At the DFT (r2SCAN) level, V3N2 (space group R-3c) shows a density of states within about 0.4 eV of the Fermi level of 0.656 states/eV per atom.
At the DFT (PBEsol) level, neutral V_Ti in TaTiBa2O6 (space group Fm-3m, #225) (40-atom host supercell) shows a density of states within about 0.4 eV of the Fermi level of 0.009 states/eV per atom.
At the DFT (r2SCAN) level, a neutral F vacancy in Rb2NaRuF6 (space group Fm-3m) (30-atom cell) shows a density of states within about 0.4 eV of the Fermi level of 0.265 states/eV per atom, a spin polarisation near the Fermi level of -94.54 %, a net spin moment of the cell of 4 μB and a largest spin moment on one atom of 1.391 μB.
According to OFR2, neutral V_Se (site 1 of 3) in La8As3Se5 (space group R-3m, #166) (32-atom host supercell) has a density of states within about 0.4 eV of the Fermi level of 0.536 states/eV per atom.
According to DFT (PBEsol), MgLa4Ag2Zn (space group C2/m) has a density of states within about 0.4 eV of the Fermi level of 1.074 states/eV per atom.
According to DFT (PBEsol), Rh2O3(II)-type ferric oxide has a density of states within about 0.4 eV of the Fermi level of 0.778 states/eV per atom, a spin polarisation near the Fermi level of -82.86 % and a largest spin moment on one atom of 0.887 μB. In experiments on Fe2O3 (hematite, R-3c), the ordered moment is 4.9 μB (for Fe, bulk).
At the mBEEF level, a neutral W-on-Au antisite in WPt6Au (space group P4/mmm) (32-atom cell) shows a density of states within about 0.4 eV of the Fermi level of 0.699 states/eV per atom.
According to HSE12s, Zn2Ni3Y (space group Cmmm, #65) has a density of states within about 0.4 eV of the Fermi level of 0.426 states/eV per atom.
According to hybrid DFT (HSE06), Zr_Hf (site 5 of 5) in Ti2Hf5C3N4 (space group R3m, #160) (20% Zr doping) has a density of states within about 0.4 eV of the Fermi level of 0.222 states/eV per atom.
At the vdW-DF3-opt1 level, Ca2Pt3CuAl4 (space group P-4m2) shows a density of states within about 0.4 eV of the Fermi level of 0.502 states/eV per atom.
According to DFT (PBEsol), Fe5Mn3 (space group R-3m, #166) (remark: not the ground state; doubtful) has a density of states within about 0.4 eV of the Fermi level of 1.582 states/eV per atom.
According to hybrid DFT (HSE06), a neutral O interstitial in Lu5Tl3 (space group P63/mcm) (32-atom cell) has a density of states within about 0.4 eV of the Fermi level of 0.590 states/eV per atom.
According to DFT (PBEsol), B1 scandium nitride has a density of states within about 0.4 eV of the Fermi level of 0.043 states/eV per atom.
According to DFT (PBEsol), MgLa2Y (space group P4mm) has a density of states within about 0.4 eV of the Fermi level of 1.242 states/eV per atom.
According to HISS, Co4WNb (space group P-3m1, #164) has a density of states within about 0.4 eV of the Fermi level of 0.708 states/eV per atom.
According to DFT (r2SCAN), Cu2Pd5Sb (space group Fmmm, #69) has a density of states within about 0.4 eV of the Fermi level of 0.480 states/eV per atom.
At the r2SCAN+rVV10 level, P_C in Mo4TaCN4 (space group P3m1, #156) (1-in-4 replacement) shows a density of states within about 0.4 eV of the Fermi level of 0.407 states/eV per atom.
According to DFT (r2SCAN), Cd_Pd (site 1 of 5) in Pd14MgSb (space group P4/mmm, #123) (1-in-28 replacement) has a density of states within about 0.4 eV of the Fermi level of 0.994 states/eV per atom.
According to DFT (PBEsol), Au_Pd in ZnPdLa4 (space group P4/mcc, #124) (1-in-4 replacement) has a density of states within about 0.4 eV of the Fermi level of 1.351 states/eV per atom.
According to vdW-DF-cx, Al5Rh (space group I4/mcm, #140) has a density of states within about 0.4 eV of the Fermi level of 0.325 states/eV per atom.
At the r2SCAN+D3(BJ) level, Ga_Sn (site 3 of 4) in Sn4TaS7Se3 (space group P3m1, #156) (1-in-12 replacement) shows a density of states within about 0.4 eV of the Fermi level of 0.214 states/eV per atom.
At the DFT (LDA) level, Sn2GaFe5 (space group Cmmm, #65) shows a density of states within about 0.4 eV of the Fermi level of 1.122 states/eV per atom, a spin polarisation near the Fermi level of -44.14 % and a largest spin moment on one atom of 2.282 μB.
According to r2SCAN+SOC, neutral V_Ca in Cu2CaSr2 (space group P4/mbm, #127) (30-atom host supercell) has a density of states within about 0.4 eV of the Fermi level of 0.628 states/eV per atom.
At the HSE12 level, neutral V_Ru (11-fold site) in Ru6ZrP4 (space group P-6m2, #187) (33-atom host supercell) shows a density of states within about 0.4 eV of the Fermi level of 0.249 states/eV per atom.